Computed values

formula; space group; system; functional; remark; result
NiMoCl6; R-3; -; HSE06; without LO-TO splitting; top zone-centre optical mode 354 cm^-1
Sr2CoGe; R3m, rhombohedral; -; HSE06; without LO-TO splitting; top zone-centre optical mode 200 cm^-1
GaAl5SbAs5; Pmm2, orthorhombic; -; PBEsol; -; volume per atom 24 Å^3/atom
ordered NiSe1.5S0.5; C2/m, monoclinic; +1.5% biaxial strain in the (010) plane; r2SCAN+D3(BJ); -; "maximum first-shell bond length around nickel 2.410 Å; strain component in the direction normal to (010) -0.746 %"
Cs4Au2AsP; Amm2, orthorhombic; -2.4% uniaxial strain along [100], other dimensions held; r²SCAN; -; electron band mass 0.39 m0
Ti3Ni2Cu; P-3m1, trigonal; -; EAM (force field); -; "elastic stiffness constant C44 37.27 GPa; ν (Hill average) 0.354; polycrystalline longitudinal elastic wave velocity v_l 5.335 km/s; shear sound speed (polycrystalline) 2.535 km/s; Debye temperature from elastic constants 349.6 K"
trifluoromethyl iodide (CIF3); Cmc2_1, orthorhombic; +0.75% biaxial strain in the (010) plane; rev-vdW-DF2; -; volume per atom 21 Å^3/atom
Sr2Au3Ag4; Fmmm, orthorhombic; +0.75% uniaxial strain along [001]; HSE06; -; volume per atom 22 Å^3/atom
YCuSi; P4/nmm; -; TPSS; -; density of states within about 0.2 eV of the Fermi energy 0.370 states/eV per atom
MoMnIrGe; F-43m, cubic; -1% uniaxial strain along [001]; PBEsol+DMFT; -; calculated electronic band gap 0.0 eV
Ge5SnS5Se; P3m1, trigonal; -4.5% biaxial strain in the (10-10) plane, other dimensions held; PBEsol; -; "nearest-neighbor distance averaged over all atoms 2.607 Å; min. Sn–1NN distance 2.759 Å; maximum first-shell bond length around tin 2.796 Å"
TiTaRu2Al4; P4mm, tetragonal; -; LAK; doubtful: it includes the strain energy of another functional's geometry; formation energy per atom -0.4 eV atom⁻¹